Computed values

[HSE06 + spin-orbit coupling] InP/Hg₀.₂₅Cd₀.₇₅S₀.₃₇₅Se₀.₆₂₅ interface, pseudomorphic on InP(110): VBM of InP relative to Hg₀.₂₅Cd₀.₇₅S₀.₃₇₅Se₀.₆₂₅ = 0.239 eV, calculated bandgap of InP = 1.38 eV, calculated bandgap of Hg₀.₂₅Cd₀.₇₅S₀.₃₇₅Se₀.₆₂₅ = 1.10 eV
[r²SCAN+rVV10] Ca (111) on top of NbC (001) (rock salt type): ideal work of separation (W_sep) = 1.89 J/m², W_adh (upper limit 2 × metal surface energy) = 1.12 J/m², contact angle (CA) = 0 degrees, equilibrium interfacial distance d0 = 2.38 Å
[r²SCAN+rVV10] RbLaS₂ (10-14) deposited on Ge (100): separation work = 0.743 J/m², minimum distance across the interface d_min = 2.39 Å, interface dipole Δ = -1.66 eV
[DFT-r2SCAN] Ca₃Al₂As₄ (calcium aluminum arsenide) (C2/c, No. 15): ρ = 3.61 g cm⁻³, E_hull (compound itself excluded from the hull) = -23 meV per atom, cohesion energy = 3.92 eV atom⁻¹; vs measured: density 3.71 g/cm³ (X-ray density, X-ray diffraction)
[r²SCAN+rVV10] hexagonal GaN (11-20) deposited on c-BN (110): separation work = 0.742 J/m², minimum distance across the interface d_min = 1.56 Å, interface dipole Δ = -0.647 eV
[r²SCAN+rVV10 with HSE06 band edges] AlN (10-10)/InGa₃N₄ (010) [wurtzite (11-20)] interface: VBM of AlN relative to InGa₃N₄ = -0.743 eV, CBM of AlN relative to InGa₃N₄ = 2.71 eV
[DFT-r2SCAN] Zn2InSbO6 (R3): magnetization M = 0.00 μB/atom
[r²SCAN+rVV10 with HSE06 band edges] Fm-3m Au(100) on P42/mnm SnO2(110) (remark: this method failed a lab check: a barrier's change between two metals on one substrate): n-type Schottky barrier = -0.0490 eV, p-type Schottky barrier = 2.90 eV; vs measured: Au on SnO2: Schottky barrier for electrons 0.98 eV (298 K, photoresponse)